Calculations on a Si vacancy with N in place of C beside it near the interface of SiO2 on the polar faces of 4H-SiC (3.2 Å into the 4H-SiC from its (0001) silicon-face interface with SiO2 (interface 1)) with HISS (remark: one site in one model; shallow levels aren't counted; the defect moves or rebonds away from this site; its rebonding leaves an atom further out short of a bond; a broken-symmetry spin state) yield a stable charge state q at EF = EV (4H-SiC) of 3 e and a stable charge q for a Fermi energy at the 4H-SiC conduction-band edge of -3 e.